{"formula": "amorphous TiO2 with 4.1 OH per nm²", "case": "tetrakis(dimethylamido)titanium adsorbed on a full inhibitor layer of acetylacetone (enol) (bound by Hacac + OH* → C5H7O2* + H2O; 2.0 per nm²), 1.46 nm² cell", "xc": "r²SCAN+rVV10", "remark": "one patch of a glass that a learned potential made", "d_min(Ti_molecule–H_inhibitor) [Å]": 3.06, "Ti height of the precursor above the pristine layer's top heavy atom [Å]": 0.2, "net molecular charge in the adsorbed state (Bader partitioning) [e]": 0.03}